Formula	Case	Method	Remark	E − E_min (E_min: lowest energy found for this film) [meV per cation]
a free-standing (101) film of 10 cation layers cut from polar orthorhombic (Pca21) Hf0.5Zr0.5O2	polar axis c, Hf and Zr in alternate planes, bare	r2SCAN+rVV10	not checked against measurements; includes the effect of the field from its faces' net charge; it may have no barrier to the lower form; only metastable	61
isolated slab with 6 metal-atom layers built from bulk P42/nmc ZrO2 in the (110) orientation	orientation given in the axes of a 3.6 × 3.6 × 5.2 Å cell, both faces clean	r2SCAN+rVV10	not checked against measurements; it may have no barrier to the lower form; only metastable	149